ωB97M-V//ωB97X-D3(BJ) predicts that the gas-phase dissociation BH2(OiPr)⁺ → BH2⁺ + OiPr (remark: not checked against measurements) has a dissociation energy D_0 of 4.29 eV.